* AlH2Cl* → AlH2* + Cl* on Ir(111): harmonic transition-state theory on r2SCAN+rVV10//rev-vdW-DF2 (remark: the same calculation in rev-vdW-DF2 missed its lab check on barriers; a bond is so stretched that an adsorbate may be little more than its pieces; the barrier may be far too high, as the path may not begin at the reactant's lowest pose) 200 °C forward rate constant, log10(k/s⁻¹) -3.0, 300 °C forward rate constant, log10(k/s⁻¹) -0.3, 400 °C forward rate constant, log10(k/s⁻¹) 1.7, 300 °C reverse rate constant per site at unit coverages, log10(k/s⁻¹) 9.8
* the reaction Mo(Cp)* → Mo(cyclo[CCHCHCHCH])* + H* on Mo/N-terminated β-Mo2N(001): harmonic transition-state theory on rev-vdW-DF2 (remark: this method missed its lab check on barriers) 200 °C forward rate constant, log10(k/s⁻¹) 7.1, 300 °C forward rate constant, log10(k/s⁻¹) 8.0, 400 °C forward rate constant, log10(k/s⁻¹) 8.7, 300 °C reverse rate constant per site at unit coverages, log10(k/s⁻¹) 7.0
* CHOH(a) → CH(a) + OH(a) on the copper (111) surface: harmonic transition-state theory on rev-vdW-DF2 (remark: this method missed its lab check on barriers) 200 °C forward rate constant, log10(k/s⁻¹) 3.0, 300 °C forward rate constant, log10(k/s⁻¹) 4.7, 400 °C forward rate constant, log10(k/s⁻¹) 5.9, 300 °C reverse rate constant per site at unit coverages, log10(k/s⁻¹) 3.5
* reaction AlH3(N(CH3)3)* → AlH2(N(CH3)3)* + H* on Al/Ni-terminated NiAl(110) precovered with 22.4 Ni per nm², in-plane cell area 0.94 nm²: harmonic transition-state theory on rev-vdW-DF2 (remark: this method missed its lab check on clean surfaces' barriers; a bond is so stretched that an adsorbate may be little more than its pieces; an adsorbed state may be short-lived; it may split as it lands; may be too fast, as any rise to the separated fragments isn't counted) 200 °C forward rate constant, log10(k/s⁻¹) 13.0, 300 °C forward rate constant, log10(k/s⁻¹) 13.1, 400 °C forward rate constant, log10(k/s⁻¹) 13.1
* surface reaction CHC* → C2* + H* on the Si-terminated MnP-type RhSi(011) surface (axes b < a < c): harmonic transition-state theory on rev-vdW-DF2 (remark: this method missed its lab check on barriers) 200 °C forward rate constant, log10(k/s⁻¹) -4.6, 300 °C forward rate constant, log10(k/s⁻¹) -1.4, 400 °C forward rate constant, log10(k/s⁻¹) 0.8, 300 °C reverse rate constant per site at unit coverages, log10(k/s⁻¹) 5.2
* the reaction CHC(C)C* → CCC* + CH* on Ni(111): harmonic transition-state theory on rev-vdW-DF2 (remark: this method missed its lab check on barriers) 200 °C forward rate constant, log10(k/s⁻¹) 8.1, 300 °C forward rate constant, log10(k/s⁻¹) 9.0, 400 °C forward rate constant, log10(k/s⁻¹) 9.7, 300 °C reverse rate constant per site at unit coverages, log10(k/s⁻¹) 4.2
* reaction cyclo[C(CH2CH3)CH2CH2CHCH]* → EtCpH* + H* on Co(0001), EtCpH: 1-ethylcyclopentadiene: harmonic transition-state theory on RPBE//rev-vdW-DF2 200 °C forward rate constant, log10(k/s⁻¹) 9.6, 300 °C forward rate constant, log10(k/s⁻¹) 10.2, 400 °C forward rate constant, log10(k/s⁻¹) 10.7, 300 °C reverse rate constant per site at unit coverages, log10(k/s⁻¹) 7.7
* CH2C(CH2)CH2O* → CH2C(CH)CH2O* + H* on Ru(10-15): harmonic transition-state theory on rev-vdW-DF2 (remark: this method missed its lab check on barriers) 200 °C forward rate constant, log10(k/s⁻¹) 7.9, 300 °C forward rate constant, log10(k/s⁻¹) 8.8, 400 °C forward rate constant, log10(k/s⁻¹) 9.4, 300 °C reverse rate constant per site at unit coverages, log10(k/s⁻¹) 6.8
* the reaction HI* + O* → OH* + I* on Ni/Si-terminated NiSi(111): harmonic transition-state theory on optB88-vdW//rev-vdW-DF2 (remark: the same calculation in rev-vdW-DF2 missed its lab check on barriers) log10 of the forward rate constant in s⁻¹ at 200 °C, per site at unit coverages 11.1, log10 of the forward rate constant in s⁻¹ at 300 °C, per site at unit coverages 11.2, log10 of the forward rate constant in s⁻¹ at 400 °C, per site at unit coverages 11.3, 300 °C reverse rate constant per site at unit coverages, log10(k/s⁻¹) 0.1
* N2* dissociation to 2 N* on NH/Rh(111) at a coverage of 4.0 NH/nm², in-plane cell area 1.01 nm²: harmonic transition-state theory on optB88-vdW//rev-vdW-DF2 (remark: the same calculation in rev-vdW-DF2 missed its lab check on clean surfaces' barriers) 200 °C forward rate constant, log10(k/s⁻¹) -14.3, 300 °C forward rate constant, log10(k/s⁻¹) -9.7, 400 °C forward rate constant, log10(k/s⁻¹) -6.5, 300 °C reverse rate constant per site at unit coverages, log10(k/s⁻¹) -8.7, log10 γ (reaction probability per gas-phase collision with the surface, no blocking by the layer, 300 °C) -20.6
* SiF3* → SiF2* + F* on the Si-terminated NbSi2(10-12) surface: harmonic transition-state theory on rev-vdW-DF2 (remark: this method missed its lab check on barriers) 200 °C forward rate constant, log10(k/s⁻¹) 10.3, 300 °C forward rate constant, log10(k/s⁻¹) 10.7, 400 °C forward rate constant, log10(k/s⁻¹) 10.9, 300 °C reverse rate constant per site at unit coverages, log10(k/s⁻¹) 12.9
* MoO2Cl2* + Al* → MoO2Cl* + AlCl* on Mo(110): harmonic transition-state theory on r2SCAN+rVV10//rev-vdW-DF2 (remark: the same calculation in rev-vdW-DF2 missed its lab check on barriers; the barrier may be too low, as DFT didn't follow the whole path) log10 of the forward rate constant in s⁻¹ at 200 °C, per site at unit coverages 3.2, log10 of the forward rate constant in s⁻¹ at 300 °C, per site at unit coverages 4.8, log10 of the forward rate constant in s⁻¹ at 400 °C, per site at unit coverages 6.0, 300 °C reverse rate constant per site at unit coverages, log10(k/s⁻¹) 3.4
* reaction TiCp(NH)* → TiCpN* + H* on N/Ti-terminated TiN(100): harmonic transition-state theory on r2SCAN+rVV10//rev-vdW-DF2 (remark: the same calculation in rev-vdW-DF2 missed its lab check on barriers; the barrier may be too low, as DFT didn't follow the whole path) 200 °C forward rate constant, log10(k/s⁻¹) 1.5, 300 °C forward rate constant, log10(k/s⁻¹) 3.4, 400 °C forward rate constant, log10(k/s⁻¹) 4.8, 300 °C reverse rate constant per site at unit coverages, log10(k/s⁻¹) 10.5
* elementary step SiFCH3* → CH3* + SiF* on the Ru/Si-terminated (110) surface of RuSi in the CsCl structure type: harmonic transition-state theory on r2SCAN+rVV10//rev-vdW-DF2 (remark: the same calculation in rev-vdW-DF2 missed its lab check on barriers) 200 °C forward rate constant, log10(k/s⁻¹) 0.0, 300 °C forward rate constant, log10(k/s⁻¹) 2.2, 400 °C forward rate constant, log10(k/s⁻¹) 3.7, 300 °C reverse rate constant per site at unit coverages, log10(k/s⁻¹) 8.6
* SiBr2I* → SiBr2* + I* on the Si-terminated TaSi2(10-12) surface: harmonic transition-state theory on optB88-vdW//rev-vdW-DF2 (remark: the same calculation in rev-vdW-DF2 missed its lab check on barriers) 200 °C forward rate constant, log10(k/s⁻¹) 11.7, 300 °C forward rate constant, log10(k/s⁻¹) 11.8, 400 °C forward rate constant, log10(k/s⁻¹) 11.9
* surface reaction cyclo[CH(SiCl2)CHCHCHCH]* → cyclo[CH(SiCl)CHCHCHCH]* + Cl* on a C54-TiSi2(111) surface terminated by Si: harmonic transition-state theory on RPBE//rev-vdW-DF2 200 °C forward rate constant, log10(k/s⁻¹) 12.0, 300 °C forward rate constant, log10(k/s⁻¹) 12.2, 400 °C forward rate constant, log10(k/s⁻¹) 12.3, 300 °C reverse rate constant per site at unit coverages, log10(k/s⁻¹) 11.6